[rev-vdW-DF2] Hf(NH2)Br on Hf/N-terminated HfN(100) (remark: the program warned about an electronic state): N-H bond length within the adsorbate = 1.03 Å
[r²SCAN+rVV10//rev-vdW-DF2] CH2C(O)CHC(CH2)O adsorbed on Rh(111) precovered with 3.0 I per nm², 1.01 nm² cell (remark: the same calculation in rev-vdW-DF2 missed its lab check on clean surfaces; the slab's lower magnetic state isn't used): formation energy (against CH4(g), H2O(g) and H2(g)) = 5.06 eV, change in adsorption energy from the clean surface (positive if weaker) = 0.30 eV